compound, system, method, remark, result
aqueous cleavage of the Ge-Si bond of Ge(OSiH3)(SiH3)2-SiH3 (a cluster model of SiGe under its native oxide) by F⁻, "3 additional explicit H₂O, etchant at 1 mol L⁻¹, associative reaction path", ωB97M-V/SMD//B3LYP-D4, "this method missed its lab check; no saddle was found, so a constrained structure stands in for it", "relative Gibbs energy of TS1 (Ge-F formation, 25 °C, separated reactants taken as zero) 49.9 kJ mol⁻¹"
Si-Si bond oxidation by H2O2 in water (silicon cluster model SiH2(OH)-SiH2F), "reactants plus 3 explicit H2O, etchant conc. 1 M, multistep oxidative route", ωB97M-V/C-PCM//B3LYP-D4, "this method missed its lab check; in ωB97M-V/SMD it lies below a neighboring minimum, so is no barrier from that side", Gibbs free energy of the first transition state (Si-O bond formation and H transfer) relative to the separated reactants at 25 °C 35.4 kJ mol⁻¹
aqueous cleavage of the Hf-N bond of Hf(NH2)3-NHHf(NH2)3 (a cluster model of a nitrogen-rich nitride of Hf) by HF2⁻, "3 additional explicit waters, etchant concentration 1 mol/L, via initial coordination of the entering group to the metal", PBE0-D3(BJ)/SMD//B3LYP-D4, "this method missed its lab check; in ωB97M-V/SMD it lies below a neighboring minimum, so is no barrier from that side; includes the metal's uptake of water; the metal may hold too few waters; forms with a further bridge, which can be much lower, were left out", "relative Gibbs energy of TS1 (Hf-F formation, 25 °C, separated reactants taken as zero) -299.7 kJ mol⁻¹"
"Si nitride Si-N bond cleavage by HF2⁻ (SiF3-N(SiH3)2 cluster, aqueous phase)", "3 additional explicit H₂O, etchant at 1 mol L⁻¹, associative reaction path", PBE0-D3(BJ)/SMD//B3LYP-D4, "this method missed its lab check; in ωB97M-V/SMD it lies below a neighboring minimum, so is no barrier from that side", Gibbs free energy of the first transition state (Si-F bond formation and H transfer) relative to the separated reactants at 25 °C 31.7 kJ mol⁻¹
Si–C bond cleavage by HF in the low-k organosilicate cluster model SiF3-CH3 in aqueous solution, "1 further explicit water, etchant at 1 mol/L, associative path", ωB97M-V/C-PCM//B3LYP-D4, "this method missed its lab check; in ωB97M-V/SMD it lies below a neighboring minimum, so is no barrier from that side", Gibbs free energy of the first transition state (Si-F bond formation and H transfer) relative to the separated reactants at 25 °C 58.4 kJ mol⁻¹
wet-etch step in which aqueous F⁻ breaks the Si-O bond of SiH2(OSiH3)-OSiH3 (a cluster representing HSQ), "3 additional explicit H₂O, etchant at 1 mol L⁻¹, associative reaction path", ωB97M-V/C-PCM//B3LYP-D4, "this method missed its lab check; no saddle was found, so a constrained structure stands in for it", "relative Gibbs energy of TS1 (Si-F formation, 25 °C, separated reactants taken as zero) 118.5 kJ mol⁻¹; Gibbs free energy of TS2 (Si–O bond cleavage) relative to the separated reactants at 25 °C 68.1 kJ mol⁻¹"
wet-etch reaction in which liquid water breaks the Si-Si bond of silicon modeled as a Si(OH)3-SiH3 cluster, "in neat water with 4 additional explicit waters, associative route", r2SCAN-D4/SMD//B3LYP-D4, "this method missed its lab check; in ωB97M-V/SMD it lies below a neighboring minimum, so is no barrier from that side", "relative Gibbs energy of TS1 (Si-O formation, 25 °C, separated reactants taken as zero) 51.2 kJ mol⁻¹"
"Ge-H cleavage in Ge(GeH3)2(OH)-H by F⁻ (Ge cluster model, aqueous)", "with 3 extra water molecules treated explicitly, 1 mol L⁻¹ etchant, direct pathway involving no adduct", r2SCAN-D4/SMD//B3LYP-D4, "this method missed its lab check; no saddle was found, so a constrained structure stands in for it", "G_rel of the first TS (Ge-F forming, Ge-H breaking) at 25 °C, referenced to the free reactants 135.5 kJ mol⁻¹"
the aqueous cleavage of the Si-C bond of Si(OH)F2-CH3 (a cluster model of a low-k organosilicate) by acid hydrolysis with H3O⁺, "3 further explicit waters, etchant at 1 mol/L, associative path", PBE0-D3(BJ)/SMD//B3LYP-D4, "this method missed its lab check; in ωB97M-V/SMD it lies below a neighboring minimum, so is no barrier from that side; probably too high, as the hydronium must stay beside the bond", Gibbs free energy of the first transition state (Si-O bond formation and H transfer) relative to the separated reactants at 25 °C 67.5 kJ mol⁻¹
aqueous cleavage of the Si-Si bond of Si(OSiH3)3-SiH3 (a cluster model of silicon under its native oxide) by F⁻, "3 additional explicit H₂O, etchant at 1 mol L⁻¹, associative reaction path", PBE0-D3(BJ)/SMD//B3LYP-D4, "this method missed its lab check; in ωB97M-V/SMD it lies below a neighboring minimum, so is no barrier from that side", "relative Gibbs energy of TS1 (Si-F formation, 25 °C, separated reactants taken as zero) 49.0 kJ mol⁻¹"
aqueous-phase Ge–Ge cleavage reaction of GeH2(GeH3)-GeH3 (a cluster model for Ge) with NH3, "with 3 extra water molecules treated explicitly, 1 mol L⁻¹ etchant, direct pathway involving no adduct", r2SCAN-D4/SMD//B3LYP-D4, "this method missed its lab check; no saddle was found, so a constrained structure stands in for it; in ωB97M-V/SMD it lies below a neighboring minimum, so is no barrier from that side", Gibbs free energy of the first transition state (Ge-N bond formation and Ge-Ge bond cleavage) relative to the separated reactants at 25 °C 138.7 kJ mol⁻¹
Ga–As bond cleavage in Ga(OH)2(H2O)-AsH2 (a cluster model of GaAs) by OH⁻ in aqueous solution, "hydrolytic pathway, 1 M etchant, 6 added explicit waters", ωB97M-V/C-PCM//B3LYP-D4, "this method missed its lab check; no saddle was found, so a constrained structure stands in for it; includes the metal's uptake of water; the metal may hold too few waters", "Gibbs energy of the first transition state relative to the separated reactants (Ga-As breaks, 25 °C) 1.6 kJ/mol"
water-induced Ge–H scission in Ge(OH)3-H under aqueous conditions, "in neat water with 3 additional explicit waters, associative route", DLPNO-CCSD(T)/CBS//B3LYP-D4 plus ωB97M-V/SMD solvation, "this method missed its lab check; in ωB97M-V/SMD it lies below a neighboring minimum, so is no barrier from that side", Gibbs free energy of the first transition state (Ge-O bond formation and 2 H transfers) relative to the separated reactants at 25 °C 97.6 kJ mol⁻¹
H2O2-induced oxidation in water of the Ga–As linkage in a Ga(OH)2(H2O)–AsH2 cluster representing GaAs, "reactants plus 3 explicit H2O, etchant conc. 1 M, multistep oxidative route", ωB97M-V/SMD//B3LYP-D4, "this method missed its lab check; probably too high, as this functional overestimates saddles with a long O-O bond; includes the metal's uptake of water; the metal may hold too few waters", "Gibbs energy of the first transition state relative to the separated reactants (As-O forms, O-O breaks and 2 H transfers, 25 °C) 115.2 kJ/mol"
aqueous-phase HF attack cleaving the Nb–N linkage of the NbO(OH)2-NHNbO(OH)2 cluster representing an oxidized niobium nitride surface, "3 additional explicit waters, etchant concentration 1 mol/L, via initial coordination of the entering group to the metal", r2SCAN-D4/SMD//B3LYP-D4, "this method missed its lab check; in ωB97M-V/SMD it lies below a neighboring minimum, so is no barrier from that side; the vibrations don't confirm a saddle; includes the metal's uptake of water; the metal may hold too few waters; forms with a further bridge, which can be much lower, were left out", Gibbs free energy of the first transition state (Nb-F bond formation and H transfer) relative to the separated reactants at 25 °C -44.5 kJ mol⁻¹
H2O2-induced oxidation in water of the Si–Ge linkage in a SiH(GeH3)(OH)–GeH3 cluster representing SiGe, "reactants plus 3 explicit H2O, etchant conc. 1 M, multistep oxidative route", LC-ωPBE-D3(BJ)/SMD//B3LYP-D4, "this method missed its lab check; in ωB97M-V/SMD it lies below a neighboring minimum, so is no barrier from that side", Gibbs free energy of the first transition state (Si-O bond formation and H transfer) relative to the separated reactants at 25 °C 75.8 kJ mol⁻¹; Gibbs free energy change from the isolated reactants to the second transition state (hydrogen transfer) at 25 °C 81.5 kJ mol⁻¹
cleavage of the Si–O bond in Si(CH3)3-OSi(OH)3 (a model cluster for a silylated oxide or low-k dielectric) by aqueous HF2⁻, "3 additional explicit H₂O, etchant at 1 mol L⁻¹, associative reaction path", r2SCAN-D4/SMD//B3LYP-D4, "this method missed its lab check; in ωB97M-V/SMD it lies below a neighboring minimum, so is no barrier from that side", "Gibbs free energy of the first transition state (Si-F bond formation and 2 H transfers) relative to the separated reactants at 25 °C 79.8 kJ mol⁻¹; Gibbs free energy ΔG at 25 °C of the second transition state, in which the Si–O bond breaks and H is transferred, referenced to infinitely separated reactants 70.8 kJ mol⁻¹"
Ge–Si bond cleavage in GeH(GeH3)2-SiH3 (a cluster model of SiGe) by OH⁻ in aqueous solution, "with 3 extra water molecules treated explicitly, 1 mol L⁻¹ etchant, direct pathway involving no adduct", ωB97M-V/SMD//B3LYP-D4, "this method missed its lab check; no saddle was found, so a constrained structure stands in for it", "G_rel of the first TS (Ge-O forming, Ge-Si breaking) at 25 °C, referenced to the free reactants 116.5 kJ mol⁻¹"
the aqueous oxidation of the Si-Ge bond of Si(OSiH3)3-GeH3 (a cluster model of SiGe under its native oxide) by HO2⁻, "3 further explicit waters, etchant at 1 mol/L, multistep oxidation", ωB97M-V/SMD//B3LYP-D4, "this method missed its lab check; no saddle was found, so a constrained structure stands in for it", "relative Gibbs energy of TS1 (Si-O formation, 25 °C, separated reactants taken as zero) 33.9 kJ mol⁻¹"
oxidation of the Si–Ge bond in the SiGe cluster model Si(SiH3)2(OH)-GeH3 by HO2⁻ in water, "reactants plus 3 explicit H2O, etchant conc. 1 M, multistep oxidative route", ωB97M-V/SMD//B3LYP-D4, "this method missed its lab check; in ωB97M-V/SMD it lies below a neighboring minimum, so is no barrier from that side", "relative Gibbs energy of TS1 (Si-O formation, 25 °C, separated reactants taken as zero) 18.5 kJ mol⁻¹"
the aqueous cleavage of the Si-Sn bond of SiF3-SnH3 (a cluster model of SiGeSn) by OH⁻, "3 further explicit waters, etchant at 1 mol/L, associative path", r2SCAN-D4/SMD//B3LYP-D4, "this method missed its lab check; no saddle was found, so a constrained structure stands in for it; in ωB97M-V/SMD it lies below a neighboring minimum, so is no barrier from that side", Gibbs free energy of the first transition state (Si-O bond formation and H transfer) relative to the separated reactants at 25 °C 31.5 kJ mol⁻¹
hydrolytic cleavage of the Ge-Ge bond of Ge(GeH3)2(OH)-GeH3 in liquid water (cluster model for Ge), "+3 explicit H2O, pure H2O, direct, no adduct", LC-ωPBE-D3(BJ)/SMD//B3LYP-D4, "this method missed its lab check; no saddle was found, so a constrained structure stands in for it", Gibbs free energy of the first transition state (Ge-O bond formation and Ge-Ge bond cleavage) relative to the separated reactants at 25 °C 160.1 kJ mol⁻¹
the aqueous cleavage of the Si-O bond of SiF3-OB(OH)2 (a cluster model of borosilicate glass) by H3PO4, "3 further explicit waters, etchant at 1 mol/L, associative path", r2SCAN-D4/SMD//B3LYP-D4, "this method missed its lab check; in ωB97M-V/SMD it lies below a neighboring minimum, so is no barrier from that side", "relative Gibbs energy of TS1 (Si-O formation, 25 °C, separated reactants taken as zero) 23.3 kJ mol⁻¹; Gibbs energy ΔG of transition state 3 (hydrogen transfer step) with respect to infinitely separated reactants at 25 °C 0.8 kJ mol⁻¹; G_rel of the 4th TS (H transfer, 25 °C, zero at separated reactants) 13.2 kJ mol⁻¹; Gibbs energy of the fifth transition state relative to the separated reactants (Si-O breaks and H transfer, 25 °C) 17.9 kJ/mol"
Si-H cleavage by H2O(l) in Si(SiH3)2(OH)-H (cluster model for Si), "in neat water with 3 additional explicit waters, associative route", PBE0-D3(BJ)/SMD//B3LYP-D4, "this method missed its lab check; in ωB97M-V/SMD it lies below a neighboring minimum, so is no barrier from that side", Gibbs free energy of the first transition state (Si-O bond formation and 2 H transfers) relative to the separated reactants at 25 °C 80.9 kJ mol⁻¹